Calculated properties

formula, space group, case, functional, remark, result
L12 CuAu3, -, -, rSCAN, doubtful, electronic DOS in a window of about ±0.2 eV centered on the Fermi energy 0.307 states/eV per atom; mean magnitude of the group velocity on the Fermi surface 8.965 10⁵ m/s
SnMoS4, P3m1, external pressure of 2 GPa, AM05, -, electronic DOS in a window of about ±0.2 eV centered on the Fermi energy 0.211 states/eV per atom
Pt3NiGeSi3, Pm, biaxially strained by -1.6% in the (001) plane, r²SCAN, -, electronic DOS in a window of about ±0.2 eV centered on the Fermi energy 0.294 states/eV per atom
L12 MgAg3, -, -, TPSS, -, electronic DOS in a window of about ±0.2 eV centered on the Fermi energy 0.285 states/eV per atom; mean magnitude of the group velocity on the Fermi surface 12.77 10⁵ m/s
HfMoN2, P-3m1, -4.5% biaxial strain in the (0001) plane, PBE, -, electronic DOS in a window of about ±0.2 eV centered on the Fermi energy 0.221 states/eV per atom; mean magnitude of the group velocity on the Fermi surface 4.060 10⁵ m/s; elastic strain energy 86.49 meV/atom; direction-averaged in-plane stress σip (positive for tension) -30.56 GPa
ZrNbCN, R3m, -, PBE, -, electronic DOS in a window of about ±0.2 eV centered on the Fermi energy 0.328 states/eV per atom; mean magnitude of the group velocity on the Fermi surface 6.732 10⁵ m/s
Pt4Co2Ge3, Amm2, biaxially strained by +1% in the (001) plane, PBEsol, -, electronic DOS in a window of about ±0.2 eV centered on the Fermi energy 0.677 states/eV per atom; spin polarization near the Fermi level -43.44 %; largest on-site spin moment 0.812 μ_B
ZrTaSi4, F222, -, LDA, -, electronic DOS in a window of about ±0.2 eV centered on the Fermi energy 0.215 states/eV per atom
Ir4GeSi3, Pm, -, PBE, -, electronic DOS in a window of about ±0.2 eV centered on the Fermi energy 0.482 states/eV per atom
PdZnPb8, C222, +2.4% biaxial strain in the (010) plane, PBEsol, "doubtful: the k-mesh, or the interpolation on it, may be too coarse", electronic DOS in a window of about ±0.2 eV centered on the Fermi energy 0.502 states/eV per atom
SrSiCO, P3m1, -, PBEsol, -, electronic DOS in a window of about ±0.2 eV centered on the Fermi energy 0.950 states/eV per atom
TiNb2CN2, I4mm, +2.25% shear strain between [001] and [100], PBE, -, electronic DOS in a window of about ±0.2 eV centered on the Fermi energy 0.413 states/eV per atom; elastic strain energy 2.260 meV/atom; τ 3.059 GPa
Pt2PdNiSi4, Pm, -, SCAN, -, electronic DOS in a window of about ±0.2 eV centered on the Fermi energy 0.282 states/eV per atom
NbTi2Si6, C222, [010] axis strained uniaxially by +0.75%, PBE, -, electronic DOS in a window of about ±0.2 eV centered on the Fermi energy 0.311 states/eV per atom; elastic strain energy 0.734 meV/atom; σ_uniaxial (tensile > 0) 2.390 GPa
WCrB8, C2/m, biaxially strained by +0.8% in the (010) plane, PBEsol, -, electronic DOS in a window of about ±0.2 eV centered on the Fermi energy 0.108 states/eV per atom; elastic strain energy 2.498 meV/atom; direction-averaged in-plane stress σip (positive for tension) 6.336 GPa
GaAlSb2, C2/m, "+2% biaxial strain in the (001) plane, other dimensions held", revPBE, "doubtful: the k-mesh, or the interpolation on it, may be too coarse", electronic DOS in a window of about ±0.2 eV centered on the Fermi energy 0.363 states/eV per atom; mean magnitude of the group velocity on the Fermi surface 9.322 10⁵ m/s
VSnSe4, -, "two-dimensional crystal, uniaxially strained in-plane by -1%, normal to a shortest lattice vector", PBEsol, -, "electronic DOS in a window of about ±0.2 eV centered on the Fermi energy 0.483 states/eV per atom; elastic strain energy 0.921 meV/atom; in-plane uniaxial stress (+ tensile, − compressive) -0.671 N/m"
FeCo7, Cmm2, [010] axis strained uniaxially by -1%, PBE, -, electronic DOS in a window of about ±0.2 eV centered on the Fermi energy 0.874 states/eV per atom; spin polarization near the Fermi level -64.28 %; largest on-site spin moment 2.538 μ_B; elastic strain energy 1.160 meV/atom; σ_uniaxial (tensile > 0) -3.408 GPa
Ti3Mn3InSb, Amm2, -, WC, doubtful, electronic DOS in a window of about ±0.2 eV centered on the Fermi energy 0.858 states/eV per atom; spin polarization near the Fermi level -14.98 %; largest on-site spin moment 2.373 μ_B
Ti2NbTa2C5, R3m, "-3% uniaxial strain along [1-100], other dimensions held", LDA, -, electronic DOS in a window of about ±0.2 eV centered on the Fermi energy 0.285 states/eV per atom; elastic strain energy 18.83 meV/atom; σ_uniaxial (tensile > 0) -20.19 GPa
Cr6FeNi, Pm-3, -, PBEsol, -, electronic DOS in a window of about ±0.2 eV centered on the Fermi energy 1.408 states/eV per atom; spin polarization near the Fermi level 12.75 %; largest on-site spin moment 1.103 μ_B
cubic ScN, -, biaxially strained by -3% in the (001) plane, PBEsol, -, electronic DOS in a window of about ±0.2 eV centered on the Fermi energy 0.037 states/eV per atom; elastic strain energy 34.43 meV/atom; direction-averaged in-plane stress σip (positive for tension) -17.44 GPa
AuCuIn8, C222, -, PBEsol, "doubtful: the k-mesh, or the interpolation on it, may be too coarse", electronic DOS in a window of about ±0.2 eV centered on the Fermi energy 0.362 states/eV per atom
HgAgO, F-43m, -, RPBE, -, electronic DOS in a window of about ±0.2 eV centered on the Fermi energy 0.264 states/eV per atom; mean magnitude of the group velocity on the Fermi surface 6.380 10⁵ m/s
BiSb, Fm-3m, -, PBE, doubtful, electronic DOS in a window of about ±0.2 eV centered on the Fermi energy 0.168 states/eV per atom; mean magnitude of the group velocity on the Fermi surface 6.648 10⁵ m/s
Fe5Pt3Ni2, P2/m, -, PBE, -, electronic DOS in a window of about ±0.2 eV centered on the Fermi energy 0.597 states/eV per atom; spin polarization near the Fermi level -30.67 %; largest on-site spin moment 2.718 μ_B
ZrPdAuIn, P4mm, -, PBEsol, -, electronic DOS in a window of about ±0.2 eV centered on the Fermi energy 0.455 states/eV per atom; mean magnitude of the group velocity on the Fermi surface 5.176 10⁵ m/s
TaCrMoC3, P3m1, -, PBE, -, electronic DOS in a window of about ±0.2 eV centered on the Fermi energy 0.463 states/eV per atom; spin polarization near the Fermi level 0.37 %; largest on-site spin moment 1.571 μ_B
Nb2Ta3, I4/mmm, with the lattice vectors of Nb2W3, LAK, -, electronic DOS in a window of about ±0.2 eV centered on the Fermi energy 1.175 states/eV per atom
Y2AgGa, P4/mmm, -, PBE, -, electronic DOS in a window of about ±0.2 eV centered on the Fermi energy 0.679 states/eV per atom; mean magnitude of the group velocity on the Fermi surface 3.446 10⁵ m/s; G_Hill 31.91 GPa; VRH Young's modulus 82.46 GPa; C11 96.70 GPa; C12 45.12 GPa
In3PSb2, P3m1, -, PW91, -, electronic DOS in a window of about ±0.2 eV centered on the Fermi energy 0.054 states/eV per atom
TiWRh2, P4/mmm, -, WC, -, electronic DOS in a window of about ±0.2 eV centered on the Fermi energy 0.900 states/eV per atom; mean magnitude of the group velocity on the Fermi surface 4.071 10⁵ m/s